NiAl [Pm-3m], in compression along [111], other stresses relaxed; DFT-r2SCAN (remark: past the first instability in r2SCAN); interatomic distance of the most elongated Ni-Al neighbor pair at 24% strain in compression: 2.539 angstrom; interatomic distance of the most elongated Ni-Al neighbor pair at 26% strain in compression: 2.550 angstrom; interatomic distance of the most elongated Ni-Al neighbor pair at 28% strain in compression: 2.564 angstrom; interatomic distance of the most elongated Ni-Al neighbor pair at 30% strain in compression: 2.576 angstrom